First-principles data

tin(IV) iodate [P-1], substitutional chlorine on the oxygen site (Cl$_{\mathrm{O}}$), 2i site at (0.27, 0.14, 0.55); r2SCAN+rVV10 with HSE06 band edges; zero-phonon transition energy for hole capture by the q = -1 defect: 2.27 eV; d$_{FC}$ (hole capture, initial charge state -1): 0.85 eV; ⟨ħω⟩ (h⁺ capture, initial q = -1): 49 meV; crossing-point barrier for nonradiative multiphonon hole capture by the center in charge state -1: 0.59 eV; photoluminescence peak energy for radiative recombination of a valence-band hole with the defect in charge state -1: 1.42 eV; PL band width W(300 K) for hole capture by the -1 state: 0.56 eV